- a free-standing (011) film of 8 cation layers cut from polar orthorhombic (Pca21) HfO2, polar axis c, with 3 NH3 taken up on each face per 37 Å² cell: r2SCAN+rVV10 (remark: not checked against measurements; some molecules are loosely bound and turn easily; sensitive to the arrangement of H; the k-mesh can miss a band edge) ionisation energy (polarization's positive face) 3.36 eV, ionisation energy (polarization's negative face) 4.54 eV, electron affinity (polarization's positive face) 0.94 eV, electron affinity (polarization's negative face) 2.12 eV, calculated band gap (counting any surface states) 2.42 eV
- a free-standing (001) film of 6 cation layers cut from tetragonal (P42/nmc) Hf0.5Zr0.5O2, indexed on a 3.6 × 3.6 × 5.2 Å cell, Hf and Zr in alternate planes, at +1.5% biaxial strain, bare, held to its symmetry: r2SCAN+rVV10 (remark: not checked against measurements; keeps its phase only while its symmetry is held; the k-mesh can miss a band edge) ionisation energy (mean of both faces) 7.42 eV, electron affinity (mean of both faces) 3.48 eV, calculated band gap (counting any surface states) 3.94 eV
- unsupported 8-cation-layer ZrO2 (110) slab cleaved from the monoclinic P21/c phase, with 2 adsorbed H2O per face in a 39 Å² surface unit cell: r2SCAN+rVV10 (remark: not checked against measurements; sensitive to the arrangement of H; the k-mesh can miss a band edge) ionisation energy (mean of both faces) 5.88 eV, electron affinity (mean of both faces) 1.61 eV, calculated band gap (counting any surface states) 4.27 eV